First-principles data

Formula & Theory & Remark & Result \\
\hline
In0.5Ga0.5Sb/In0.375Al0.4375Ga0.1875Sb on In0.8125Ga0.1875Sb(001) & HSE06+SOC & a layer has next to no gap & conduction band lineup (In$_{0.375}$Al$_{0.4375}$Ga$_{0.1875}$Sb measured from In$_{0.5}$Ga$_{0.5}$Sb) 0.428 eV; valence band lineup (In$_{0.5}$Ga$_{0.5}$Sb measured from In$_{0.375}$Al$_{0.4375}$Ga$_{0.1875}$Sb) 0.171 eV; calculated energy gap of In$_{0.5}$Ga$_{0.5}$Sb 0.001 eV; calculated energy gap of In$_{0.375}$Al$_{0.4375}$Ga$_{0.1875}$Sb 0.600 eV \\
β-Al$_{1.25}$In$_{0.25}$Ga$_{0.5}$O$_{3}$/β-(Al$_{x}$Ga$_{1-x}$)$_{2}$O$_{3}$ (x = 0.25) heterojunction, coherently strained to (010)-oriented β-Al$_{0.5}$Ga$_{1.5}$O$_{3}$ & a dielectric-dependent hybrid+SOC & - & conduction band lineup (β-Al$_{0.5}$Ga$_{1.5}$O$_{3}$ measured from β-Al$_{1.25}$In$_{0.25}$Ga$_{0.5}$O$_{3}$) -0.252 eV; calculated energy gap of β-Al$_{1.25}$In$_{0.25}$Ga$_{0.5}$O$_{3}$ 6.022 eV; calculated energy gap of β-Al$_{0.5}$Ga$_{1.5}$O$_{3}$ 5.583 eV \\
β-Al0.5In0.25Ga1.25O3/β-Al0.25In0.25Ga1.5O3 on β-Ga2O3(−201) & a dielectric-dependent hybrid+SOC & - & conduction band lineup (β-Al$_{0.25}$In$_{0.25}$Ga$_{1.5}$O$_{3}$ measured from β-Al$_{0.5}$In$_{0.25}$Ga$_{1.25}$O$_{3}$) -0.161 eV; calculated energy gap of β-Al$_{0.5}$In$_{0.25}$Ga$_{1.25}$O$_{3}$ 5.183 eV; calculated energy gap of β-Al$_{0.25}$In$_{0.25}$Ga$_{1.5}$O$_{3}$ 5.051 eV \\
KNbO$_{3}$/Sr$_{x}$Pb$_{1-x}$HfO$_{3}$ (x = 0.5) heterojunction, coherently strained to (001)-oriented KNbO$_{3}$ & a dielectric-dependent hybrid+SOC & this method failed a lab check: barrier for electrons & conduction band lineup (Sr$_{0.5}$Pb$_{0.5}$HfO$_{3}$ measured from KNbO$_{3}$) 1.723 eV \\
KTaO3/SrHfO3 on SrHfO3(001) & a dielectric-dependent hybrid+SOC & this method failed a lab check: barrier for electrons & conduction band lineup (SrHfO$_{3}$ measured from KTaO$_{3}$) 2.356 eV \\
Sr$_{x}$Pb$_{1-x}$HfO$_{3}$ (x = 0.5)/SrSnO$_{3}$ heterojunction, coherently strained to (001)-oriented PrScO$_{3}$ & a dielectric-dependent hybrid+SOC & this method failed a lab check: barrier for electrons & conduction band lineup (SrSnO$_{3}$ measured from Sr$_{0.5}$Pb$_{0.5}$HfO$_{3}$) -1.270 eV \\
In$_{0.6875}$Ga$_{0.3125}$As$_{0.5}$P$_{0.5}$/In$_{x}$Ga$_{1-x}$P (x = 0.875) heterojunction, coherently strained to (001)-oriented InP & HSE06+SOC & - & conduction band lineup (In$_{0.875}$Ga$_{0.125}$P measured from In$_{0.6875}$Ga$_{0.3125}$As$_{0.5}$P$_{0.5}$) 0.176 eV; valence band lineup (In$_{0.6875}$Ga$_{0.3125}$As$_{0.5}$P$_{0.5}$ measured from In$_{0.875}$Ga$_{0.125}$P) 0.224 eV; calculated energy gap of In$_{0.6875}$Ga$_{0.3125}$As$_{0.5}$P$_{0.5}$ 0.945 eV; calculated energy gap of In$_{0.875}$Ga$_{0.125}$P 1.345 eV \\
Al$_{x}$Ga$_{1-x}$Sb (x = 0.9375)/In$_{x}$Al$_{1-x}$As (x = 0.9375) heterojunction, coherently strained to (001)-oriented Al$_{0.375}$Ga$_{0.625}$Sb & HSE06+SOC & - & conduction band lineup (In$_{0.9375}$Al$_{0.0625}$As measured from Al$_{0.9375}$Ga$_{0.0625}$Sb) -1.344 eV; valence band lineup (Al$_{0.9375}$Ga$_{0.0625}$Sb measured from In$_{0.9375}$Al$_{0.0625}$As) 0.213 eV; calculated energy gap of Al$_{0.9375}$Ga$_{0.0625}$Sb 1.456 eV; calculated energy gap of In$_{0.9375}$Al$_{0.0625}$As 0.325 eV \\
Ge0.96875Sn0.03125/Si0.34375Ge0.65625 on Ge(001) & HSE06+SOC & - & conduction band lineup (Si$_{0.34375}$Ge$_{0.65625}$ measured from Ge$_{0.96875}$Sn$_{0.03125}$) -0.145 eV; valence band lineup (Ge$_{0.96875}$Sn$_{0.03125}$ measured from Si$_{0.34375}$Ge$_{0.65625}$) 0.269 eV; calculated energy gap of Ge$_{0.96875}$Sn$_{0.03125}$ 0.614 eV; calculated energy gap of Si$_{0.34375}$Ge$_{0.65625}$ 0.737 eV \\
GaAs/In$_{0.375}$Al$_{0.625}$As$_{0.75}$P$_{0.25}$ heterojunction, coherently strained to (110)-oriented Al$_{0.9375}$Ga$_{0.0625}$As & HSE06+SOC & - & conduction band lineup (In$_{0.375}$Al$_{0.625}$As$_{0.75}$P$_{0.25}$ measured from GaAs) 0.138 eV; valence band lineup (GaAs measured from In$_{0.375}$Al$_{0.625}$As$_{0.75}$P$_{0.25}$) 0.300 eV; calculated energy gap of GaAs 1.266 eV; calculated energy gap of In$_{0.375}$Al$_{0.625}$As$_{0.75}$P$_{0.25}$ 1.705 eV \\
ZnS$_{1-x}$Se$_{x}$ (x = 0.75)/Zn$_{0.375}$Mg$_{0.625}$S$_{0.1875}$Se$_{0.8125}$ heterojunction, coherently strained to (001)-oriented MgS & HSE06+SOC & - & conduction band lineup (Zn$_{0.375}$Mg$_{0.625}$S$_{0.1875}$Se$_{0.8125}$ measured from ZnS$_{0.25}$Se$_{0.75}$) 0.171 eV; valence band lineup (ZnS$_{0.25}$Se$_{0.75}$ measured from Zn$_{0.375}$Mg$_{0.625}$S$_{0.1875}$Se$_{0.8125}$) 0.484 eV; calculated energy gap of ZnS$_{0.25}$Se$_{0.75}$ 2.432 eV; calculated energy gap of Zn$_{0.375}$Mg$_{0.625}$S$_{0.1875}$Se$_{0.8125}$ 3.086 eV \\
AlSb/In$_{0.875}$Ga$_{0.125}$As$_{0.75}$Sb$_{0.25}$ heterojunction, coherently strained to (110)-oriented GaSb & HSE06+SOC & - & conduction band lineup (In$_{0.875}$Ga$_{0.125}$As$_{0.75}$Sb$_{0.25}$ measured from AlSb) -1.280 eV; valence band lineup (AlSb measured from In$_{0.875}$Ga$_{0.125}$As$_{0.75}$Sb$_{0.25}$) -0.042 eV; calculated energy gap of AlSb 1.433 eV; calculated energy gap of In$_{0.875}$Ga$_{0.125}$As$_{0.75}$Sb$_{0.25}$ 0.112 eV \\